Simulation summary

- α-Al2O3 (R-3c), interstitial Cu: HSE06 (remark: a further charge may be stable; a lower state may be missing; the carriers may be the host's own; this method missed its lab check) maximum stable charge state 3 e
- ScAl7N8 (Cm), P on Sc's site, an ordered alloy: r²SCAN with HSE06 band edges (remark: a further charge may be stable) maximum stable charge state 2 e, q_min (lowest stable charge state) 0.00 e
- beta-Si3N4 (#176), interstitial lithium atom (Li_i): HSE06 (remark: a lower state may be missing; a further charge may be stable; this method missed its lab check) maximum stable charge state 1 e, q_min (lowest stable charge state) 0.00 e
- AlSb (#216), interstitial silicon atom (Si_i): DD-RSH-CAM (remark: a lower state may be missing; a further charge may be stable; this method missed its lab check) maximum stable charge state 2 e, q_min (lowest stable charge state) -2 e